Simulation summary

## Si-O cleavage by aqueous HF2⁻ etchant in a Si(OH)3-OB(OH)2 cluster model of BSG (borosilicate glass), 3 further explicit waters, etchant at 1 mol/L, associative path
ωB97M-V/SMD//B3LYP-D4 results
remark: this method missed its lab check
gas-phase electronic part of the Gibbs energy barrier at 25 °C: -126.3 kJ/mol
continuum solvation part of the Gibbs energy barrier at 25 °C: 79.2 kJ/mol
zero-point part of the Gibbs energy barrier at 25 °C: 17.7 kJ/mol
thermal enthalpy part of the Gibbs energy barrier at 25 °C: -7.6 kJ/mol
entropic (-TΔS) part of the Gibbs energy barrier at 25 °C: 71.2 kJ/mol

## Si–O scission (cluster: Si(CH3)3-OSiH3, model for: low-k SiCOH, etchant: aq. H3PO4 with H3O⁺), 3 further explicit waters, etchant at 1 mol/L, its parts already together, direct path with no adduct
B3LYP-D4/C-PCM results
remark: this method missed its lab check
Gibbs energy rise at 25 °C (between the two points that set ωB97M-V's barrier): 91.4 kJ/mol

## aqueous CH3O3S⁻, singlet; ligand, in any protonation state: methanesulfonate
ωB97M-V/SMD//B3LYP-D4 with 12 explicit outer waters results
mean total intrinsic atomic orbital charge on the outer waters: -0.31 e

## β-Si3N4 (P63/m), interstitial Li, charge +1, no free-carrier scattering, 1e20 defects/cm³, averaged over directions
HSE06 (partly with r2SCAN force constants) + T-matrix and Boltzmann transport results
remark: the same calculation in r2SCAN missed its lab check on dopants that give free carriers; the defect's scattering is probably a little low; this method makes the pure crystal's conductivity far too high; rough, as an atom is too loosely held to be harmonic
lattice thermal conductivity at 300 K (free paths limited by boundaries to 20 nm): 23.8 W/(m K)
lattice thermal conductivity at 300 K (free paths limited by boundaries to 100 nm): 59.2 W/(m K)
lattice thermal conductivity at 300 K (free paths limited by boundaries to 1000 nm): 121 W/(m K)

## reaction Zn(C2H5)2(g) + MoO2Br2(g) → Mo(s) + ZnBr2(g) + C2H6(g) + 2 CO(g) + 2 H2(g)
rev-vdW-DF2 results
remark: this method missed its lab check, putting depositions too far uphill
electronic reaction energy: 1.99 eV
reaction free energy with each gas at 1 bar (200 °C): -0.89 eV
reaction free energy with each gas at 1 bar (300 °C): -1.39 eV
reaction free energy with each gas at 1 bar (400 °C): -1.90 eV

## amorphous In-Zn-O with In:Zn = 2:1, O atom (neighbours Zn at 2.05 Å (which has 4 O), In at 2.05 Å (5 O), Zn at 2.07 Å (4 O), In at 2.28 Å (5 O); 2.5 Å from the defect) at an O vacancy (charge +2; the missing O was bonded to 1 In and 3 Zn; nearest metals Zn at 2.0 Å, Zn at 2.0 Å, Zn at 2.3 Å, In at 2.7 Å and In at 3.3 Å)
r²SCAN results
remark: not checked against measurements; a learned potential made the glass; without the cell's charged background, about 0.2 eV higher per unit of positive charge; with the core hole its sign may differ
initial-state O 1s binding-energy shift (relative to its element's mean in the defect-free film): 0.33 eV
initial-state O 1s binding-energy shift (relative to the same atom without the defect): 0.70 eV

## gaseous CuCp2⁺, singlet, rearranged, cation of: bis(cyclopentadienyl)copper
ωB97X-D3(BJ) results
Hirshfeld charge on the Cu atom: 0.52 e

## clean W(110), surface W atom (bonded to H and 10 W, and to C and Si of the adsorbate; 0.1 Å above the adsorbate-free surface's top heavy atom) beside reacted SiMe3(NHSiMe3) (split into C5H16NSi2 (on W) and CH3 (on W)), coverage 0.88 per nm²
RPBE ΔSCF on r2SCAN+rVV10 geometries results
remark: its lab check passed, but had no case like this; other products may be lower
core-level W 4f7/2 binding energy (from the Fermi level, calibrated to one measured line): 31.22 eV
core-level W 4f7/2 binding-energy shift (relative to the substrate's own line): -0.17 eV

## amorphous In-Zn-O with In:Zn = 5:1, Zn atom (bonded to 4 O; 2.50 Å from the defect) at interstitial H (charge +1; as a hydroxyl; nearest metals In at 2.4 Å, Zn at 2.5 Å, In at 2.6 Å, Zn at 2.9 Å and In at 3.2 Å)
HSE06 on r2SCAN geometries results
remark: such values missed their lab check; a learned potential made the glass; the sign means little, as η is near 1
quadrupole coupling C_Q of ⁶⁷Zn: 17.7 MHz

## quartz (SiO2) (#154), Pt at an interstitial site, in its lowest form at each charge
DD-r2SCAN results
remark: not checked against measurements
relaxation volume (charge +1, Fermi level at the valence band top): 18.2 Å³
relaxation volume (charge +1, Fermi level at the conduction band bottom): 38.9 Å³

## clean monoclinic ZrO2(-111) slab, Cl atom (bonded to Mo, and to Zr of the surface; one of 2 alike) of intact adsorbed MoO2Cl2, coverage 0.75 per nm²
PBEsol ΔSCF on r2SCAN+rVV10 geometries results
remark: not checked against measurements; at best metastable, as a reacted form is lower
core-level Cl 2p3/2 binding-energy shift (relative to Cl bonded to Mo in gaseous MoO2Cl2): -2.91 eV

## clean Cu(111), (cyclopentadienyl)tris(dimethylamido)hafnium adsorbed on a full inhibitor layer of butanethiol (bound by BuSH → C4H9S* + ½ H2; 6.1 per nm²), 1.48 nm² cell
optB88-vdW//r2SCAN+rVV10 results
remark: not checked against measurements
molecular adsorption energy (negative if bound): -0.72 eV

## otherwise H-covered GaN(0001), reaction NH3(g) + CH3* → NH2* + CH4(g) (exchange with a surface group; the molecule's H atom bonds to the surface group's C atom, and the rest of the molecule stays on the surface) at a surface Ga atom, H on three top atoms in four, a neighbouring Ga bears H, 1.05 nm² cell
RPBE//r2SCAN+rVV10 results
remark: not checked against measurements; includes a rearrangement after desorption
desorption energy of the gaseous product: -0.58 eV

## the gas-phase reaction HfCl4 + cyclo[NHSiH2NHSiH2] → Hf(NHSiH2NHSiH2Cl)Cl3, second reactant: a molecular model of a silazane ring of two Si; surface modeled: silicon nitride
ωB97X-D3(BJ) results
remark: the new group bends back onto the metal, which a surface may not allow
Hirshfeld charge on the Hf in the product: 0.65 e
Hirshfeld charge on the Si at the reaction site in the product: 0.38 e

## the gas-phase dissociation ZrCl3(StBu)⁻ → ZrCl3⁻ + StBu
ωB97M-V//ωB97X-D3(BJ) results
remark: not checked against measurements; a ground state's spin is unsure
dissociation energy at 0 K: 3.83 eV

## Si(100)-(2×1), with one F on each dimer atom, surface Si atom (bonded to F and 2 Si, and to C of the adsorbate; 1.4 Å below the adsorbate-free surface's top heavy atom; one of 2 alike) beside reacted CO (inserted into a surface Si-Si bond), coverage 0.85 per nm²
HSE06 ΔSCF on r2SCAN+rVV10 geometries results
remark: other products may be lower
core-level Si 2p3/2 binding energy (from the vacuum level of the adsorbate-free surface, calibrated to one measured line): 106.87 eV
core-level Si 2p3/2 binding-energy shift (relative to the substrate's own line): 1.15 eV